Crystal	Method	Remark	Bond dissociation energy D_0 [eV]
dissociation of SiCl3(NH2) into SiCl2(NH2) and Cl in the gas phase	PBE0-D3(BJ)//ωB97X-D3(BJ)	not checked against measurements	4.64
dissociation of gaseous Ru(CO)3(N2) into Ru(CO)3 and N2	B2GP-PLYP-D3(BJ)//ωB97X-D3(BJ)	not checked against measurements	0.97
the gas-phase dissociation AlBrI → AlI + Br	B2GP-PLYP-D3(BJ)//ωB97X-D3(BJ)	not checked against measurements	2.42
dissociation of GeHF into GeF and H in the gas phase	B2GP-PLYP-D3(BJ)//ωB97X-D3(BJ)	not checked against measurements	2.74